DFT results

- 2H-MoSe2 [P63/mmc], Ti in an interstitial position: r²SCAN+rVV10 d_NN(Ti–Se) at q = +2 2.57 angstrom, d_NN(Ti–Se) at q = +1 2.57 angstrom